We ran DFT-PBE on FeHf2Ta3O13 (space group Cm, monoclinic) and found that its net magnetic moment μ is 0.0 μB/atom.
We ran r2SCAN+rVV10 on YC2O4Cl3 (space group C2/m, monoclinic) and found that its average volume per atom is 21 A^3/atom.
We ran DD-r2SCANH with spin-orbit coupling on NaSrCuC4 (space group R3m, rhombohedral) and found that its calculated band-gap energy is 5.0 eV.
When CdGeI4 (space group C2/m, monoclinic) is calculated with r2SCAN+D4, the average volume per atom is 36 A^3/atom.
We ran DFT-HSE06 on tetragonal Rb2KInF6 and found that its calculated band-gap energy is 7.6 eV.
We ran DFT-HSE06 on TaO2Br2 (space group P-1, triclinic) and found that its calculated direct band gap is 1.77 eV.
When Li2FeI4 (space group P-42m, tetragonal) is calculated with DFT-r2SCAN, the formation enthalpy is -0.9 eV/atom.
When NaLiSc2O4 (space group Pmma) is calculated with DFT-r2SCAN, the formation enthalpy is -3.1 eV/atom.